We ran r2SCAN+rVV10 on the band of the Hf-Cl stretch of Cl bonded to two Hf (mixed with the skeletal bend at Hf bonded to Cl and six O; one mode per cell) at the reacting site after the step O-H* + HfCl4 → O-HfCl3* + HCl on hydroxylated m-HfO2(001) with 7.6 bridging OH/nm² (cell area 1.1 nm²) (remark: such values missed their lab check in r2SCAN+rVV10; the product may have lower forms; less sure, as it couples to atoms that were held) and found that its harmonic normal-mode frequency is 322 cm-1 and its harmonic frequency of the deuterated isotopologue (D replacing H) is 326 cm-1.
We ran r2SCAN+rVV10 on the band of the bend of GeH bonded to Ge and two Si (2 modes per cell) at the reacting site before the step Cl* + H* → HCl(g) (at two bonded surface atoms (Ge-Cl and Ge-H)) on Si(110) covered with hydrogen except at the reacting site (cell area 1.3 nm²) and found that its intensity-weighted mean harmonic frequency is 575 cm-1 and its harmonic frequency of the deuterated isotopologue (D replacing H) is 412 cm-1.
We ran DFT (PBEsol) on the band of the N-H stretch of weakly hydrogen-bonded NH2 bonded to Hf and Si (the higher in wavenumber of 2 such; one mode per cell) at the reacting site after the step N-HfCl3* + NH3 → N-HfCl2(NH2)* + HCl (earlier: HfCl4 binds at N-H and loses Cl as HCl) on β-Si3N4(0001) functionalized with NH2 at 6.0/nm² and NH at 6.0/nm² (cell area 1.5 nm²) (remark: such values missed their lab check in r2SCAN+rVV10; the product may have lower forms) and found that its harmonic normal-mode frequency is 3396 cm-1.
When a C–Ga defect pair (C_Si–Ga_Si) in α-quartz SiO2 [P3_221] (charge 0, C1 symmetry, local vibrational mode: the highest of 2, mainly a stretch of O-C) is calculated with RPBE at r2SCAN's lattice (remark: its lab check passed, but had no case like this), the mode frequency (harmonic) is 1587 cm-1.